1. amorphous SiO2 with 4.1 OH per nm², reaction O-[C4H12NSi]* + Ti(NMe2)4 → O-Ti(NMe2)3* + [C4H12NSi]NMe2 (Ti(NMe2)4 = tetrakis(dimethylamido)titanium) at a full inhibitor layer of bis(dimethylamino)dimethylsilane (bound by SiMe2(NMe2)2 + H* → SiC4H12N* + C2H7N; 2.1 per nm²), 1.45 nm² cell, gas at 10 Pa: transition-state theory on ωB97M-V//r²SCAN+rVV10 (remark: not checked against measurements; an unconfirmed saddle; one patch of a glass that a learned potential made; the slab has a lower form; with estimated vibrations) log10 of the rate constant of the reaction from the adsorbed state in s⁻¹ (250 °C) -9.6
2. gaseous IrF2Cl2, name: dichlorodifluoroiridium: ωB97M-V//ωB97X-D3(BJ) (remark: spin-contaminated) Cl 3p share of the orbital emptied by vertical ionization 76 %, Ir 5d share of the orbital emptied by vertical ionization 24 %, root-mean-square radius of the orbital emptied by vertical ionization 1.7 Å